Simulation summary

gas-phase dissociative electron attachment e⁻ + GeH2(OMe)2 → GeH2(OMe) + OCH3⁻ by PBE0-D3(BJ)//ωB97X-D3(BJ) (remark: not checked against measurements) -> thermochemical threshold at 0 K 2.28 eV